First-principles data

Task: estimate the PBEsol on HSE06 geometries result for Mo incorporated on the In sublattice next to N incorporated on the O sublattice in bixbyite indium oxide (space group Ia-3) (charge +1, spin 1/2, on the In site with 6 O at a mean 2.19 Å, about C1 symmetry, nucleus: In with 6 O at 2.12 to 2.24 Å, 3.95 Å from the atom with the most spin) (remark: not a gapped ground state in this method; the isotropic part lacks core polarization).
Answer: isotropic hyperfine coupling constant a_iso for ¹¹⁵In 126 MHz and anisotropic ¹¹⁵In hyperfine interaction constant b (A∥ = a + 2b) 1.36 MHz

Task: estimate the HSE06 result for Re incorporated on the Ga sublattice in α-gallium oxide (space group R-3c).
Answer: dNN(Re–O) at q = +1 1.99 Å and Re off-site displacement, q = +1 0.09 Å

Q: What does r²SCAN on r²SCAN+rVV10 geometries give for a Si atom (in H7NSi3; bonded to 3 H and N) of reacted trisilylamine (split into H7NSi3 (on N) and 2 × H (on Ga)) on bare GaN(10-10) (coverage 1.01 per nm²) (remark: other products may be lower)?
A: The Q_Bader of Si (ground state) is 2.73 e, the q_Bader(Si) with the core hole (hole charge included) is 2.07 e and the number of electrons gained by the adsorbate on core-hole formation from Bader analysis, which overestimates the charge transfer is 0.20.

Q: What does PBEsol give for one Co atom adsorbed on two Ru monolayers grown pseudomorphically on Cu(111) (remark: probably depends on the cell's size; the added element's arrangement is assumed)?
A: The adatom–Ru bond length (shortest) at the lowest-barrier diffusion transition state is 2.27 Å, the zTS − z_top(clean) for the lowest-barrier hop is 1.75 Å, the Bader charge in the transition state (TS) of the easiest hop is 0.18 e and the size of the adatom's Hirshfeld spin moment at the activated state of the easiest hop is 1.81 Bohr magnetons.

Q: What does LAK on r²SCAN geometries give for an O atom (bonded to 1 In, 2 Ga and 1 Zn at 1.92 to 2.21 Å) in amorphous In-Ga-Zn oxide (In:Ga:Zn = 1:3:6) (defect-free, quenched sample 5) (remark: such values missed their lab check; a learned potential made the glass)?
A: The oxygen-17 quadrupolar coupling C_Q is -2.10 MHz.

Task: estimate the r²SCAN + T-matrix and Boltzmann transport result for Ir incorporated on the C sublattice in 4H-silicon carbide (4H, C(k) site, q = -1, off-center Ir, no phonon-carrier scattering, n_def = 1×10²⁰ cm⁻³, orientational average) (remark: this method missed its lab check on dopants that give free carriers; the defect's scattering is probably a little low).
Answer: LTC at room temperature with a 20 nm boundary MFP 23.1 W/m·K, LTC at room temperature with a 100 nm boundary MFP 44.4 W/m·K and LTC at room temperature with a 1000 nm boundary MFP 64.2 W/m·K

Task: estimate the HSE06 result for As incorporated on the Al sublattice in InAlP2 (space group P-4m2).
Answer: full width at half maximum of the emission band at room temperature for electron capture at charge +1 0.27 eV

Task: estimate the r²SCAN-D4/SMD//B3LYP-D4 result for the Ge–Ge bond-breaking reaction of N(CH3)4⁺/OH⁻ with GeH(GeH3)(OH)-GeH3, a cluster model for germanium, in water (explicit solvation by 3 extra waters, 1 molar etchant in preassociated form, associative channel) (remark: this method missed its lab check).
Answer: ΔG of the reactant complex vs. separated reactants (25 °C) 3.1 kJ/mol, first transition-state free energy with respect to infinitely separated reactants (germanium–oxygen bond formation and hydrogen transfer, 25 °C) 32.6 kJ/mol, Gibbs free energy of the first intermediate (adduct) relative to the separated reactants at 25 °C 26.6 kJ/mol, second-intermediate free energy referenced to the free reactants (bond broken, entering group bonded to the centre, 25 °C) 46.3 kJ/mol, ΔG(TS3, H transfer) vs. separated reactants at 25 °C 55.8 kJ/mol and ΔGPC relative to isolated reactants (T = 25 °C) 4.8 kJ/mol

Q: What does optB88-vdW on rev-vdW-DF2 geometries give for an ordered monolayer of the alkene C14H28 (Ge-H* + R-CH=CH2 → Ge-CH2CH2R*, R = dodecyl) on H-passivated Ge(111) surface with one H per top-layer Ge (4.81 molecules/nm², 2 per cell) (remark: this kind of calculation missed its lab check; such changes were mostly too negative)?
A: The coating-induced work function change Δφ from the vacuum level shift under flat-band conditions is -0.90 eV.

Q: What does LAK on r²SCAN geometries give for an O atom (bonded to 3 In and 1 Ga at 1.95 to 2.26 Å) in amorphous InGaZnO_x (In/Ga/Zn molar ratio 2/1/1) (defect-free quenched configuration #8) (remark: such values missed their lab check; a learned potential made the glass; the sign means little, as η is near 1)?
A: The oxygen-17 quadrupolar coupling C_Q is 1.74 MHz.

Q: What does ωB97M-V/C-PCM//B3LYP-D4 give for the aqueous cleavage of the Ge-Ge bond of GeH3-GeH3 (a cluster model of germanium) by acid hydrolysis with H3O⁺ (with 3 extra water molecules treated explicitly, 1 mol L⁻¹ etchant, direct pathway involving no adduct) (remark: this method missed its lab check; the change with temperature is unreliable; ωB97M-V's barriers for Ge and SiGe are far above those from measured etch rates)?
A: The base-10 logarithm of the per-bond Eyring rate in s⁻¹ at 80 °C and an etchant concentration of 1 mol L⁻¹ is -18.2 and the base-10 logarithm of the per-bond Eyring rate in s⁻¹ at 160 °C and an etchant concentration of 1 mol L⁻¹ is -13.9.

Q: What does PBEsol ΔSCF on HSE06 geometries give for a Si atom (bonded to 1 H at 1.46 Å and 3 C at 1.87 to 1.92 Å; bonded to the added H; 0.8 Å into the 4H-SiC from the interface at the Si face (0001) of 4H-SiC) at an O vacancy with added 2 H (charge 0; 1.0 Å into the amorphous SiO2 from the interface at the Si face (0001) of 4H-SiC) in a stack of 4H-SiC/SiO2 heterostructure formed on the polar faces (remark: atoms' shifts narrowly missed their lab check; one small model of the interface; the frozen core made Si's shifts 12% too large in test molecules)?
A: The Si 2p binding energy shift with respect to the average in the interior of defect-free 4H-SiC is -0.20 eV, the initial-state contribution to the Si 2p core-level shift relative to the mean line position inside defect-free 4H-SiC is -0.36 eV and the screening contribution to the Si 2p binding-energy shift, referenced to the average peak position inside the 4H-SiC without the defect is 0.16 eV.

Q: What does r2SCAN give for Pd incorporated on the C sublattice in tantalum carbide (space group Fm-3m)?
A: The QTAIM atomic charge q(Pd) is -1.16 e, the local magnetic moment on Pd is 0 Bohr magnetons, the defect relaxation volume is 13.4 Å3, the d_min(Pd-Ta) is 2.48 Å and the d_min(Pd-C) is 3.17 Å.

Task: estimate the r2SCAN result for cleavage on the (10-10) plane of GaP (space group P63mc) (wurtzite structure, cut between atomic planes 2.22 Å apart, with Ga and P outermost on both sides) (remark: on a k-mesh that may miss the band edges).
Answer: calculated band gap at large rigid separation 0.52 eV

Q: What does BEEF-vdW on rev-vdW-DF2 geometries give for an ordered monolayer of the thiol C4H10S (R-SH → RS* + ½ H2, R = butyl) on bare θ-TaN(0001), ending in Ta (remark: not checked against measurements; the uncoated surface has a lower, rebuilt form; a small difference, which magnifies errors)?
A: The differential reaction energy per molecule from 3.84 to 4.48 molecules/nm² (negative = favorable) is -2.6 eV and the differential reaction energy per molecule from 4.48 to 5.38 molecules/nm² (negative = favorable) is -1.1 eV.

Task: estimate the HSE06 result for an N vacancy near the interface of SiO2 on polar GaN surfaces (3.2 Å deep in GaN from interface 2, the N-polar (000-1) face of GaN in contact with SiO2, 4-fold Ga coordinated) (remark: one site in one model; a metastable level; this method missed its lab check; includes rebonding).
Answer: vertical trap level above EV of GaN, charge state +1 → 0 3.80 eV, relaxation energy after the vertical transition from charge +1 to 0 0.76 eV, vertical trap level above EV of GaN, charge state 0 → +1 1.99 eV, relaxation energy after the vertical transition from charge 0 to +1 1.05 eV and configuration coordinate displacement ΔQ for the +1/0 transition 6.3 amu^½ Å

Task: estimate the r2SCAN result for antipolar orthorhombic (Pbca) HfO2 co-doped with 3.12 cat.% Sr and 3.12 cat.% W (fully relaxed Hf30SrWO64 supercell, one special quasi-random structure) (remark: not checked against measurements).
Answer: total energy difference with respect to the polar Pca2_1 polymorph -16.5 meV per formula unit

Q: What does transition-state theory on PBEsol with r²SCAN+rVV10's prefactor give for one adsorbed Al atom at an A-type step (square microfacet) of Al(111) with an alternating Al–Mg step edge (remark: the same calculation in r2SCAN+rVV10 missed its lab check on barriers; the adatom is metastable, as it's lower once it enters or rearranges the surface; the added element's arrangement is assumed; the prefactor is assumed, and may be tenfold off)?
A: The Γ_edge per path for hops along the step foot at 25 °C is 2.7e+07 s⁻¹, the Γ_edge per path for hops along the step foot at 100 °C is 2.9e+08 s⁻¹, the Γ_edge per path for hops along the step foot at 250 °C is 4.4e+09 s⁻¹ and the Γ_edge per path for hops along the step foot at 400 °C is 2e+10 s⁻¹.

Q: What does PBEsol on HSE06 geometries give for Sc on Zr's site next to interstitial H in monoclinic ZrO2 (space group P21/c) (charge -1, spin 1/2, about C1 symmetry, nucleus: Zr with 7 O at 2.09 to 2.26 Å, 3.35 Å from the atom with the most spin) (remark: this charge is never the stable one)?
A: The spin density integrated over the atom's Voronoi cell is 0.122 electrons.

Task: estimate the RPBE on rescaled PBEsol geometries result for the non-close-packed step running along [11-2] on the (111) surface of nickel (space group Fm-3m) (obtained from the unreconstructed stepped (243) surface with single-layer steps and 7.3 Å terraces) (remark: such dipoles came out smaller than the few measured ones).
Answer: electric dipole moment of one repeat length of step (positive for work function change ΔΦ < 0) 0.287 D

Q: What does rev-vdW-DF2//r²SCAN+rVV10 give for the reaction O(g) → O(surface) on initially unpassivated ZrN(100) with oxygen adsorbed to an areal density of 4.8 atoms/nm² (surface area of 0.84 nm² per cell) (remark: not checked against measurements; a rebuilt layer, which a real surface needn't reach)?
A: The average reaction energy from zero to this coverage is -7.00 eV.

Q: What does optB88-vdW on rev-vdW-DF2 geometries give for an ordered monolayer of the thiol C11H25NS (R-SH → RS* + H*, R = 11-aminoundecyl, H* on a surface anion) on bare (101)-oriented anatase TiO2 substrate (3.45 molecules/nm², 2 per cell) (remark: not checked against measurements; protons moved, so the layer isn't quite the equation's product)?
A: The average reaction energy per adsorbate (uncoated surface and gas as reference, negative = favourable) is -2.13 eV.

Q: What does r2SCAN give for gallium interstitial in amorphous HfO2 (in the +3 charge state, mean over the most stable site of each cell) (remark: a learned potential made the glass)?
A: The electrons lost by Ga according to Bader charge analysis is 1.96 e and the net magnetic moment (spin) is 0.0 Bohr magnetons.

Task: estimate the r²SCAN+rVV10//rev-vdW-DF2 result for atomic I adsorbed on Si-terminated tetragonal MoSi2(112) precovered with 2.4 (CH3)3CN per nm² (1.65 nm² cell) (remark: the same calculation in rev-vdW-DF2 missed its lab check on clean surfaces).
Answer: chemisorption or physisorption energy (negative if bound) -2.60 eV

Task: estimate the LAK on r²SCAN geometries result for an O atom (bonded to 2 In and 1 Ga; 3.75 Å from the defect) at an O vacancy (charge +2; the missing O was bonded to 3 In and 1 Ga; nearest metals In at 2.1 Å, Ga at 2.2 Å, In at 2.3 Å, In at 2.6 Å and Ga at 3.4 Å) in amorphous indium-gallium oxide (1:1 In:Ga) (remark: such values missed their lab check; a learned potential made the glass).
Answer: oxygen-17 quadrupolar coupling C_Q 4.01 MHz

Task: estimate the HSE06 result for Li incorporated on the Si sublattice in α-quartz silica (remark: this charge state isn't settled).
Answer: dNN(Li–O) at q = +1 1.91 Å and Li off-site displacement, q = +1 1.51 Å

Task: estimate the r2SCAN result for an O atom (bonded to 2 Ga and 2 Zn; to 1 Ga and 2 Zn without the defect; 2.59 Å from the defect) at interstitial H (charge -1; as H on metal; nearest metals Zn at 1.6 Å, Zn at 1.8 Å, Ga at 3.1 Å, Ga at 3.2 Å and Zn at 3.3 Å) in amorphous Ga-Zn oxide (Ga:Zn = 1:1) (remark: not checked against measurements; a learned potential made the glass; usually not the lowest form at this charge; without the cell's charged background, about 0.2 eV higher per unit of positive charge; with the core hole its sign may differ).
Answer: initial-state contribution to the O 1s binding energy shift from the average over O atoms in the defect-free film -0.06 eV and defect-induced initial-state shift in the O 1s binding energy of the same atom 0.35 eV

Q: What does r²SCAN+rVV10 on r²SCAN geometries give for the recoil ejection of HfCl from the surface of surface-chlorinated monoclinic HfO2(-111), Cl coverage 2.3 terminal + 6.9 bridging per nm² (HfCl (bridging ligands included) kicked normal to and out of the surface, 6 Hf-O, 1 Hf-Cl and 1 Cl-Hf bonds to the surface, Hf lying 2.88 Å below the top atom, 1.31 nm² lateral cell, 0 K) (remark: not checked against measurements)?
A: The ΔE for removal of neutral HfCl to infinity (all atoms frozen) is 21.29 eV.

Q: What does r2SCAN give for a Ga atom (with a share of the trapped electrons; neighbours O at 1.86, 1.89 and 1.95 Å; nearest metal Ga at 2.58 Å; 1.44 Å from the defect) at an O vacancy with one H 2.1 Å away (charge -1; as H on metal; the missing O was bonded to 2 Ga and 1 Zn; the metals nearest to the vacant site are Ga at 1.4 Å, Ga at 1.4 Å, Zn at 1.9 Å, Ga at 3.8 Å and In at 3.8 Å) in amorphous InGaZnO4 of low density (5.24 g/cm³) (remark: a learned potential made the glass; metals trap two of the electrons, and in HSE06 such forms are almost never as stable as charge +1)?
A: The defect-induced increase in the s-electron population of the atom's sphere is 0.11.

Task: estimate the LAK on r²SCAN geometries result for Zn-doped GaAlAs2 (P-4m2, 3.12% of Al sites substituted, 3.4×10²⁰ cm⁻³) (ordered alloy, neutral dopants in a periodic supercell, undoped r2SCAN lattice parameters, without SOC) (remark: not checked against measurements).
Answer: impurity scattering potential for holes (rms matrix element times cell volume) at q = 0.48 Å⁻¹ and 0.17 eV from the valence band edge 51 eV Å³

Q: What does rev-vdW-DF2 give for the band of the Si-N stretch of NH bonded to Hf and Si (one mode per cell) at the reacting site after the step N-H* + Hf(NMe2)4 → N-Hf(NMe2)3* + HNMe2 on Si3N4 (amorphous, surface NH2: 4.3 nm⁻², surface NH: 4.3 nm⁻²) (in-plane cell area of 1.2 nm²) (remark: not checked against measurements; one small patch, and a learned potential made the glass; the product may have lower forms)?
A: The out-of-plane IR intensity per cell is 67 km/mol.

Task: estimate the HISS result for missing O atom with H added, near the boundary of amorphous SiO2 on amorphous InGaZnO4 (d_int = 6.4 Å (in a-InGaZnO4, from interface #1)) (remark: one site in one model; the defect moves or rebonds away from this site; a lower structure may be missing; the passivant doesn't stay bonded at the defect; includes a wider rearrangement of the stack; an unsure charge correction; its depth differs with its charge; not checked against measurements).
Answer: Eb(H) at EF = EV of a-InGaZnO4 (vs. free H atom, Eb > 0 means bound) 5.83 eV, energy required to remove the H atom to a free atom, with the Fermi level at midgap of amorphous InGaZnO4 4.05 eV and energy required to remove the H atom to a free atom, with the Fermi level at the CBM of amorphous InGaZnO4 2.27 eV